1. MgCp2 adsorbed on Ge(100)-(2×1), with one OH and one H on each dimer, and every OH on the same side of the row, molecularly adsorbed at 0.78 per nm²: r²SCAN+rVV10 (remark: partly dissociated, with a bond stretched by over 18%) shortest adsorbate–surface Mg–O distance 2.05 Å, maximum change in Mg–C bond length upon adsorption 1.254 Å, largest Δd(C-C) on adsorption -0.016 Å